First-principles data

## 4H-SiC (P63mc), N on C's site next to interstitial N, 4H polytype, charge +1, Cs symmetry, local vibrational mode: the 4th highest of 5, in a phonon gap
DFT-r2SCAN results
mode kinetic energy fraction on the smaller contributor of 2 nearby Si atoms: 0.05

## reaction Rh(EtCp)(cod)* → Rh(cyclo[C(CHCH3)CHCHCHCH])(cod)* + H* on Rh(211) precovered with 7.9 NH per nm², 1.78 nm² cell, cod: 1,5-cyclooctadiene
r2SCAN+rVV10//rev-vdW-DF2 results
remark: the same calculation in rev-vdW-DF2 missed its lab check on clean surfaces' barriers; any barrier to entering the layer is left out; the slab's lower magnetic state isn't used
energy of the activated complex relative to the reactant in the gas phase: -0.48 eV